Calculated properties

formula & symmetry & functional & result \\
\hline
Ga4 Rh3 Sr2 Zn1 & P$\bar{4}$m2, no. 115 & r2SCAN meta-GGA & average Bader charge of Sr 1.39 e; average Bader charge of Rh -1.04 e; average Bader charge of Zn -0.10 e; average Bader charge of Ga 0.11 e \\
Cl4 Cr1 Cs2 & Cmce, no. 64 & HSE06 hybrid DFT & calculated energy gap 3.14 eV \\